When C8H4As2 (P21/c) is calculated with TASK, the theoretical band gap is 2.18 eV.